Computed values

- GeSiO4 (Pc), neutral O vacancy (site 4 of 4), 24-atom cell: HSE06@PBE computed widest DOS gap near the Fermi level E_F 5.942 eV, computed E_gap (HOMO-LUMO) 5.942 eV
- MgScGa (P63/mmc): PBEsol (remark: without LO-TO splitting) highest optical phonon frequency at Γ 340 cm^-1
- BaScAu (P4/nmm), (100) facet, thickness t = 7.2 Å: BEEF-vdW electron work function 2.81 eV
- Mg2SeI2 (R-3m): LDA electron effective mass m* 0.42 m_0
- Mg2PbF6 (P-31m), (11-20) facet, thickness t = 10.6 Å: r2SCAN electron affinity χ 2.19 eV
- Ag2Cu (P4/nmm), (001) surface, 11.1 Å film: r2SCAN γ_surf 1.02 J/m2
- TaNbC (P3m1): HSE06 formation energy per atom -0.73 eV per atom
- V6FeIr (Pm-3), neutral Ir-on-Fe antisite, 32-atom cell: PBEsol+DMFT highest long-lived on-site d-electron moment in the paramagnetic (PM) phase 0.207 μ_B, largest equal-time local magnetic moment of any d shell 1.853 μ_B
- ordered WGe0.5Si1.5 (Immm), (010) facet, thickness t = 11.9 Å: HSE06 electron work function 4.48 eV
- Fe5Ni3Ir3Ga (C2): HSE06 magnetic moment per atom 1.58 Bohr magnetons per atom
- K2TaSnO6 (Fm-3m), antimony replacing tin, 1/4 substitution: PBEsol electronic DOS in a window of about ±0.4 eV centered on the Fermi energy 0.422 states/eV per atom
- PdSn4 (C2/m), antimony replacing tin (site 3 of 3), 1/24 substitution: r2SCAN electronic DOS in a window of about ±0.4 eV centered on the Fermi energy 0.440 states/eV per atom